When an N atom (in a molecule with no bond to the surface; bonded to 2 C and Si; accepting an H bond from O) of intact adsorbed SiMe3(NEt2) on a-Al2O3 (7.2 OH/nm²) (surface coverage 0.90 nm⁻²) is calculated with PBEsol ΔSCF on r2SCAN+rVV10 geometries (remark: its lab check passed, but had no case like this; one small patch, and a learned potential made the glass; the surface is metastable, as it has a lower form), the core-level N 1s binding energy (from the vacuum level of the adsorbate-free surface, calibrated to one measured line) is 403.69 eV.
When an N atom (bonded to 2 C and Zr) of intact adsorbed ZrCp(NMe2)3 on bare Ru(0001) (coverage 0.99 per nm²) is calculated with PBEsol ΔSCF on r2SCAN+rVV10 geometries (remark: its lab check passed, but had no case like this; partly dissociated, with a bond stretched by over 18%; the hole is probably overscreened in this small cell; a charge-transfer final state, so the main line may lie higher), the core-level N 1s binding energy (from the Fermi level, calibrated to one measured line) is 398.16 eV.
When a surface N atom (bonded to 4 Ta, and to Si of the adsorbate; 0.4 Å above the adsorbate-free surface's top heavy atom) beside intact adsorbed SiH2I2 on structurally distorted (100)-oriented cubic TaN with a bare surface (surface coverage 0.65 nm⁻²) is calculated with PBEsol ΔSCF on r2SCAN+rVV10 geometries (remark: its lab check passed, but had no case like this; the thin slab distorts; the surface is metastable, as it has a lower form; the slab is probably too thin, so it may be 0.4 eV off; at best metastable, as a reacted form is lower), the core-level N 1s binding energy (from the Fermi level, calibrated to one measured line) is 398.56 eV and the core-level N 1s binding-energy shift (relative to the substrate's own line) is -0.08 eV.
When an N atom (in C9H24HfN3; bonded to 2 C and Hf; one of 2 alike) of reacted Hf(NEtMe)4 (split into C9H24HfN3 (on Mo and O) and C3H8N (on Mo)) on Mo(110)-(2×1)-O (θ = 1/2, 3-fold hollow sites) (surface coverage 0.55 nm⁻²) is calculated with PBEsol ΔSCF on r2SCAN+rVV10 geometries (remark: its lab check passed, but had no case like this; other products may be lower), the core-level N 1s binding energy (from the Fermi level, calibrated to one measured line) is 397.95 eV.